Formula	Space group	Case	Method	Remark	Result
V₄Mo₅	No. 139	-	DFT (PBEsol)	-	N(E) within ~0.2 eV of E_F 0.637 states/eV per atom; G_H 97.45 GPa; Young's modulus (Voigt–Reuss–Hill average) 258.3 GPa; elastic stiffness c11 438.8 GPa; elastic stiffness c12 150.9 GPa; elastic stiffness c13 148.8 GPa
MnCuGa	-	film, in (112̄0) orientation,, approximately 8 Å thick, with Li on the outermost Cu sites	DFT (PBEsol)	-	N(E) within ~0.2 eV of E_F 0.739 states/eV per atom; spin polarisation near the Fermi level -55.61 %; maximum atom-resolved spin moment 3.144 μB
SrPd₂Bi	No. 166	P atom occupying a Bi lattice site, 1 out of 8	rev-vdW-DF2	doubtful: it includes the strain energy of another functional's geometry	energy of substitution -0.08 eV
AsP	No. 166	two-dimensional (2D) nanosheet, 3 monolayers	DFT-LDA	-	N(E) within ~0.2 eV of E_F 0.134 states/eV per atom
AgGa₇	No. 225	neutral C interstitial, in the gallium-rich limit, using a cell of 32 atoms	HSE06 hybrid DFT	doubtful: it includes the strain energy of another functional's geometry	ΔE_f 2.68 eV
K2IrO4	C2/m	neutral O vacancy (next to 1 Ir), 28-atom cell, from the pure elements	DFT (PBEsol)	doubtful	ΔE_f 1.99 eV
TaNi₁₄Ga	No. 123	Mn atom occupying a Ni lattice site (site 1 of 5), 1 out of 28	PET-OMat-S (machine-learned potential)	-	energy of substitution -0.70 eV
WMoPtAl₉	No. 149	Sn atom occupying an Al lattice site (site 4 of 4), 1 out of 27	r2SCAN meta-GGA	-	energy of substitution 1.31 eV
anti-bixbyite magnesium nitride	-	Ru atom occupying a Mg lattice site, 1 out of 24	PET-OMAD-S+D3(BJ) (machine-learned potential)	-	energy of substitution 4.78 eV
Ga₆AlP₅As₂	No. 8	neutral As vacancy (site 1 of 2), 42 atoms/cell	HSE06 hybrid DFT	-	mean outward NN displacement Δr around the defect -0.178 Å; maximum host-atom displacement Δr_max 0.527 Å
MgCdZnSe₂S	No. 5	-	HLE17	-	m_e* 0.21 m0
Sn2PtS2Se4	P3m1	Bi substituting for S (next to 3 Pt), 1 in 8	r²SCAN+rVV10	-	energy of substitution 0.64 eV
YIr3AlB	P63/mmc	-	BEEF-vdW	-	incompressibility 194 GPa
BaPb₂S₃	No. 164	neutral antisite Pb on the S sublattice (next to 6 Pb), 24-atom supercell, referenced to the pure elements	PET-OMat-S (machine-learned potential)	-	ΔE_f 3.38 eV
ordered GeS₀.₂₅Se₀.₇₅	No. 11	two-dimensional (2D) nanosheet, number of layers: 1	HSE06 hybrid DFT	-	E_vac − E_VBM 5.01 eV
cobalt	-	film, in (0001) orientation,, approximately 10 Å thick, with Rh on the outermost Co sites	MS1	-	N(E) within ~0.2 eV of E_F 0.962 states/eV per atom; spin polarisation near the Fermi level -6.42 %; maximum atom-resolved spin moment 1.866 μB